| Formula | Space group | Case | Functional | Remark | Result |
|---|---|---|---|---|---|
| AlH3(N(CH3)3) adsorbed on Mo(110) precovered with 3.6 N(CH3)2 per nm² | - | 1.12 nm² cell | r²SCAN+rVV10//rev-vdW-DF2 | the same calculation in rev-vdW-DF2 missed its lab check on clean surfaces; the layer rearranges into a higher form than its reference, and a lower one may exist; it may split as it lands | surface binding energy of the adsorbate, Eb (negative if bound) -2.67 eV |
| shorted FeCAP made of (001)-oriented Pca21 HfO2 and W(110) electrodes | - | 8 cation planes thick, bcc W strained to fit the film, abrupt single-domain model, polarization counted from cubic fluorite, with 1/2 O added for each outermost cation at its top interface, at the bottom electrode | PBEsol with a finer k-mesh on r²SCAN+rVV10 geometries | the same calculation in r2SCAN+rVV10 missed its lab check; includes any change in the interface's bonding | ΔφBn on switching P from pointing toward the electrode to pointing away from it -0.47 eV |
| surface reaction CH2C(ads) + O(ads) → CHC(ads) + OH(ads) on Ir(100) | - | - | r²SCAN+rVV10//rev-vdW-DF2 | the same calculation in rev-vdW-DF2 missed its lab check; a stray imaginary mode, so a lower structure may lie near | activation barrier from reactants adsorbed at infinite separation 1.02 eV |
| SnO2(110) (rutile, fluorinated, F coverage 9.3 nm⁻²) | - | reaction Sn(OiPr)2* + F* + iPrOH(g) → Sn(OiPr)3* + HF(g) at a top Sn atom (originally bonded to 5 O and 1 F), 1.29 nm² cell | RPBE//r²SCAN+rVV10 | not checked against measurements; a state may be metastable; sensitive to the slab's thickness | reaction energy for uptake of the ligand 0.98 eV |
| gaseous MoCl5 | - | name: molybdenum pentachloride | binary-encounter-Bethe (BEB) theory on Hartree-Fock orbitals with an ωB97M-V threshold | not checked against measurements; its ionization threshold is unsure | σ_ion (total, electron impact, 10 eV) 0.0306 Å²; σ_ion (total, electron impact, 12 eV) 0.183 Å² |
| gas-phase reaction CoCp(CO)2 + Si(OCH3)(OSiH3)3 → Co(CH3O)(CO)2 + Si(OSiH3)3(cyclo[CHCHCHCHCH]) | - | second reactant: a molecular model of a methoxy group; surface modeled: silica | ωB97X-D3(BJ) | - | entropy of the singlet transition state for step 1 of 2 relative to the separated reactants at 298 K and 1 bar -253.1 J/(mol K); ZPE contribution to ΔH‡ referenced to infinitely separated reactants (singlet channel, step 1 of 2) 2.3 kJ/mol |
| a-In-Ga-O (cation ratio In:Ga = 3:1) | - | Ga atom (neighbours O at 1.83, 1.91, 1.93, 1.96 and 2.16 Å; nearest metal In at 3.13 Å; 2.69 Å from the defect) at interstitial H (charge +1; as a hydroxyl; nearest metals In at 2.6 Å, Ga at 2.6 Å, Ga at 2.7 Å, In at 2.9 Å and In at 2.9 Å) | r2SCAN | not checked against measurements; a learned potential made the glass; without the cell's charged background, about 0.2 eV higher per unit of positive charge; with the core hole its sign may differ | initial-state Ga 1s binding energy relative to the average for gallium in the defect-free film 0.11 eV; initial-state Ga 1s core-level binding energy shift relative to the same atom in the defect-free structure 0.46 eV |
| 3C-silicon carbide | F-43m, No. 216 | P interstitial defect, charge +1, no free-carrier scattering | r²SCAN + T-matrix and Boltzmann transport | this method missed its lab check on dopants that give free carriers; the defect's scattering is probably a little low; may not be converged in the phonon mesh | phonon thermal conductivity at 300 K and a defect density of 1 × 10¹⁷ cm⁻³ 502 W m⁻¹ K⁻¹; lattice thermal conductivity at 300 K for a defect concentration of 1 × 10¹⁸ cm⁻³ 478 W m⁻¹ K⁻¹; phononic thermal conductivity at 300 K with 1 × 10¹⁹ defects per cubic centimetre 362 W m⁻¹ K⁻¹; κ_latt(300 K) at a defect concentration of 1×10²⁰ cm⁻³ 185 W m⁻¹ K⁻¹ |
| aq. H2SO5 oxidation of SiH(OH)2-GeH3 (Si-Ge bond, SiGe cluster model) | - | 3 further explicit waters, etchant at 1 mol/L, its parts already together, multistep oxidation | r²SCAN-D4/SMD//B3LYP-D4 | this method missed its lab check | ΔG of the reactant complex vs. separated reactants (25 °C) 10.7 kJ/mol; Gibbs activation energy ΔG‡ of TS1 measured from the separate reactants (2 H transfers with formation of the Si-O bond, 25 °C) 47.8 kJ/mol; free-energy difference at 25 °C (first intermediate, an adduct, minus separated reactants) 37.9 kJ/mol; free energy of intermediate 2 (an adduct) with respect to the isolated reactants at 25 °C 34.4 kJ/mol; Gibbs energy of the third transition state relative to the separated reactants (Ge-O forming, Si-Ge breaking, O-O breaking and H transfer, 25 °C) 33.5 kJ/mol; Gibbs free energy of the product complex relative to the separated reactants at 25 °C -461.9 kJ/mol |
| amorphous In-Ga oxide (In:Ga = 1:1) | - | O atom (bonded to 1 In and 2 Ga; 2.83 Å from the defect) at an O vacancy (charge 0; the missing O was bonded to 1 In and 2 Ga; nearest metals In at 1.3 Å, Ga at 1.6 Å, In at 3.5 Å, Ga at 3.5 Å and Ga at 3.5 Å) | r2SCAN | such values missed their lab check; a learned potential made the glass; includes a lasting rearrangement of the glass | nuclear quadrupole coupling constant C_Q of ¹⁷O 5.61 MHz; η (EFG) 0.35 |
| gallium on the silicon site near the interface of Si3N4 on polar-face GaN | - | 5.0 Å into the amorphous Si3N4 from interface 2, the N face, (000-1), of GaN against Si3N4, at a site bonded to 4 N | HSE06 | one site in one model | total spin moment in charge state +1 0.00 μ_B; shortest bond distance from the Ga atom, to a neighbouring N, charge state +1 1.868 Å; q_IAO(Ga), charge state +1 0.90 e |
| Ni2Si | Pnma | Nb migration by the vacancy mechanism, on Ni's site, paired with a vacancy of Ni, axes b < a < c | RPBE on r²SCAN geometries | the same calculation in r2SCAN missed its lab check | Ea for diffusion at constant cv 1.42 eV |
| α-cristobalite SiO2(101) with 4.9 single silanols per nm² | - | band of the O-H stretch of OH bonded to Zr (the highest in wavenumber of 3 such; one mode per cell) at the reacting site before the step Zr-O-H* + HfCl4 → Zr-O-HfCl3* + HCl (earlier: ZrCl4 binds at O-H and loses Cl as HCl, then H2O replaces the grafted group's Cl with OH, releasing HCl (three times)), 1.6 nm² cell | PBEsol | not checked against measurements | integrated IR absorption intensity per cell, polarised along the surface normal 140 km/mol |
| gas-phase reaction RhH(PF3)4 → RhH(PF3)3 + PF3 | - | - | a collision-limit estimate on ωB97M-V//PBE0-D3(BJ) | not checked against measurements | upper-limit estimate of log10(k∞ / s⁻¹) at T = 200 °C 6.3; upper-limit estimate of log10(k∞ / s⁻¹) at T = 300 °C 8.7; upper-limit estimate of log10(k∞ / s⁻¹) at T = 400 °C 10.4 |
| bare Ta(110) surface | - | C atom (bonded to 3 H and C; one of 2 alike) of intact adsorbed iPrOH, coverage 0.81 per nm² | r²SCAN+rVV10 | at best metastable, as a reacted form is lower | bonded C–H distance 1.09 Å; C–C bond length 1.51 Å; perpendicular height above the outermost heavy atom of the adsorbate-free substrate 3.9 Å |
| transition state of the gas-phase abstraction Cu(Me-amd) + O → Cu(CH3NC(CH3)NCH2) + OH | - | triplet path; Me-amd: N,N'-dimethylacetamidinate | ωB97X-D3(BJ) | - | bond-breaking C···H distance 1.31 Å; C-H Mayer bond order (breaking bond) 0.60; incipient O–H bond distance 1.28 Å; Mayer bond order (MBO) of the O–H bond being formed 0.41 |
| gaseous SiCl2(NH2)2 | - | name: diaminodichlorosilane | G0W0@ωB97X-D3(BJ)//ωB97X-D3(BJ) | - | binding energy of the occupied level numbered 7 from the HOMO, degenerate sets counted once 14.7 eV; binding energy of the occupied level numbered 8 from the HOMO, degenerate sets counted once 15.2 eV; binding energy of the occupied level numbered 9 from the HOMO, degenerate sets counted once 17.5 eV; binding energy of the occupied level numbered 10 from the HOMO, degenerate sets counted once 18.3 eV |
| aluminum arsenide | - | P interstitial defect, charge -1 | r2SCAN | - | P–As distance to the 2nd nearest As atom 3.13 Å; P–As stretching force constant for the 2nd nearest As atom 1.2 eV/Å² |
| a-Ga-Zn-O (cation ratio Ga:Zn = 5:1) | - | O atom (bonded to 3 Ga; 3.29 Å from the defect) at an O vacancy holding one H (charge +1; as H on metal; the missing O was bonded to 3 Ga; nearest metals Ga at 1.8 Å, Ga at 2.1 Å, Ga at 2.9 Å, Ga at 3.1 Å and Ga at 3.7 Å) | r2SCAN | not checked against measurements; a learned potential made the glass; includes a lasting rearrangement of the glass; without the cell's charged background, about 0.2 eV higher per unit of positive charge; with the core hole its sign may differ | initial-state O 1s binding energy relative to the average for oxygen in the defect-free film 0.24 eV; initial-state O 1s core-level binding energy shift relative to the same atom in the defect-free structure -0.08 eV |
| reaction Mo((CH3)3CN)2(N(CH3)2)2* → Mo(CH3C(CH2)(CH3)N)((CH3)3CN)(N(CH3)2)2* + H* on Si-terminated tetragonal MoSi2(112) precovered with 2.4 N(CH3)2 per nm² | - | 1.65 nm² cell | r²SCAN+rVV10//rev-vdW-DF2 | the same calculation in rev-vdW-DF2 missed its lab check on clean surfaces' barriers; the layer rearranges into a higher form than its reference, and a lower one may exist; the clean surface was searched harder than the layer; it binds differently on the clean surface | transition-state destabilization relative to the clean surface, both energies referenced to the gas (positive = less stable) 0.75 eV |
| germanium dangling bond back-bonded to three O atoms with an Br atom added, near the interface of GeO2 on germanium(001) | - | 3.6 Å into the amorphous GeO2 from interface 2 | HSE06 | one site in one model; the site was built around H, so may be tight; a lower structure may be missing; not checked against measurements | binding energy referenced to a single Br atom in vacuum (p-type limit with EF at the Ge VBM, positive for exothermic binding) 2.55 eV; BE relative to gas-phase atomic Br (EC − EF = 0 in Ge, positive = favorable binding) 2.53 eV |
| Ti2AlC | P63/mmc | interstitial N, most stable site, N next to 3 Al and 2 Ti, N taken from N2 gas | r2SCAN | not checked against measurements | solution energy without ZPE correction -1.45 eV; solution energy E_sol including zero-point energy -1.43 eV |
| gas-phase RhCl3 + H2S → RhH(SH)Cl3 oxidative addition transition state | - | triplet path | ωB97X-D3(BJ) | - | bond-breaking S···H distance 2.00 Å; S-H Mayer bond order (breaking bond) 0.20; incipient Rh–S bond distance 2.24 Å; Mayer bond order (MBO) of the Rh–S bond being formed 0.99; incipient Rh–H bond distance 1.54 Å; Mayer bond order (MBO) of the Rh–H bond being formed 0.74 |
| Ho-doped polar orthorhombic ZrO2 (Pca2₁) with Ho on 18.8% of cation sites and charge-compensating vacancies on 4.69% of O sites | - | stress-free, one quasi-random Zr26Ho6O61 cell, single domain, axis 1 the long one and 3 along the polarization as counted from fluorite | HSE06 | not checked against measurements; the polar phase is strongly distorted; a more distorted form of the stress-free polar phase is lower | piezoelectric stress coefficient e33 0.05 C/m2; piezoelectric stress coefficient e31 0.32 C/m2; piezoelectric stress coefficient e32 -0.26 C/m2; piezoelectric stress coefficient e15 0.18 C/m2; piezoelectric stress coefficient e24 0.74 C/m2 |
| gaseous NiCl2(tmeda) | - | name: dichloro(tetramethylethylenediamine)nickel | binary-encounter-Bethe (BEB) theory on Hartree-Fock orbitals with an ωB97M-V threshold | not checked against measurements | maximum total EI cross section 27.9 Å²; position of the maximum in the electron ionisation cross-section 79 eV |
| amorphous AlOF | - | ligand transfer F* + Al(C2H5)3 → C2H5* + AlF(C2H5)2, which hands C2H5 to a top Al atom (originally bonded to 4 F and 2 O), 1.39 nm² cell | r²SCAN+rVV10 | not checked against measurements; one site of one small amorphous model; the starting site has a lower form | ΔE_min of the bound states found relative to the separated reactants -2.27 eV; ΔEr from the lowest-energy bound state found to the separated products 2.06 eV |
| amorphous InGaZnO_x (In/Ga/Zn molar ratio 2/1/2) | - | O atom (neighbours Ga at 1.81 Å (which has 4 O), Ga at 1.83 Å (4 O), Zn at 1.93 Å (4 O); 2.66 Å from the defect) at interstitial H (charge -1; as H on metal; nearest metals In at 1.8 Å, In at 2.2 Å, Ga at 2.7 Å, Zn at 2.8 Å and Ga at 2.9 Å) | LAK on r²SCAN geometries | such values missed their lab check; a learned potential made the glass; usually not the lowest form at this charge | nuclear quadrupole coupling constant C_Q of ¹⁷O 4.81 MHz; η (EFG) 0.08 |
| Ge(110) with H termination away from the reaction site | - | reaction SnH3* + H* → SnH2* + H2(g) (elimination from an adsorbed fragment; the group's H leaves with the other site's H) at two bonded surface atoms (Ge-SnH3 and Ge-H), 1.36 nm² cell | r²SCAN+rVV10 | - | transition-state interatomic distance of the H–H bond made in the reaction 0.83 Å; d(Sn–H) at the TS (bond cleaved) 2.23 Å; d(Ge–H) at the TS (bond cleaved) 2.14 Å; νi(TS), lower bound 108 cm⁻¹ |
| β-Si3N4(0001) with surface densities of 6.0 nm⁻² for NH2 and 6.0 nm⁻² for NH | - | loss peak (mostly the antisymmetric N-H stretch of weakly hydrogen-bonded NH2 bonded to Hf and Si) in the infrared difference spectrum (after less before, reacting groups only, field normal to the surface, 20 cm-1 line width) of the step N-H* + N-HfCl3* → (N)2HfCl2* + HCl (earlier: HfCl4 binds at N-H and loses Cl as HCl), 1.5 nm² cell | r²SCAN+rVV10 | such values missed their lab check in r2SCAN+rVV10; the product may have lower forms | harmonic vibrational frequency 3560 cm⁻¹ |
| amorphous InGaZnO_x (In/Ga/Zn molar ratio 1/3/6) | - | O atom (neighbours Ga at 1.80 Å (which has 4 O), Zn at 1.89 Å (4 O), Zn at 1.95 Å (4 O)), defect-free, quenched sample 8, 1 eV broadening, energy scale calibrated to ZnO's measured peak | r²SCAN with a full core hole | not checked against measurements; a learned potential made the glass | O K-edge XAS peak cross-section (1st of 5 peaks) 1.04 Mb; σ_peak (O K-edge, 2nd of 5 peaks) 0.93 Mb; O K-edge XANES intensity at the top of peak 3 of 5 (as a cross section) 0.57 Mb; cross section at the 4th of 5 maxima in the O K-edge XANES 0.43 Mb; cross section at the 5th of 5 maxima in the O K-edge XANES 0.43 Mb |
| amorphous InGaZnO4 of low density (5.24 g/cm³) | - | In atom (neighbours O at 2.10, 2.21, 2.27, 2.27, 2.27 and 2.43 Å; H at 2.31 Å; nearest metal Zn at 3.01 Å; 2.31 Å from the defect) at an O vacancy with one H 4.1 Å away (charge 0; as H on metal; the missing O was bonded to 2 In and 1 Zn; the metals nearest to the vacant site are In at 1.8 Å, In at 1.9 Å, Zn at 2.2 Å, Zn at 2.5 Å and In at 3.5 Å) | LAK on r²SCAN geometries | not checked against measurements; a learned potential made the glass; the isotropic part lacks core polarization; this form is never the stable one in HSE06 | isotropic hyperfine constant A_iso of ¹¹⁵In 149 MHz; ¹¹⁵In HFCC (smallest-magnitude principal component) 146 MHz; second-strongest principal hyperfine coupling to the indium-115 nucleus 146 MHz; ¹¹⁵In HFCC (largest-magnitude principal component) 156 MHz |
| alpha-Al2O3 | R-3c | Ca on Al's site next to F on O's site, charge +1, spin 1/2, about C1 symmetry, nucleus: Al with 6 O at 1.85 to 1.97 Å, 1.87 Å from the atom with the most spin | HSE06 | - | e²qQ/h of ²⁷Al 1.26 MHz; quadrupole asymmetry parameter 0.63; spin density integrated over the atom's Voronoi cell -0.004 electrons; l = 0 projected spin population in the atom's PAW sphere -0.001 electrons; p-orbital spin population in the atom's PAW sphere -0.003 electrons; d-orbital spin population in the atom's PAW sphere -0.001 electrons |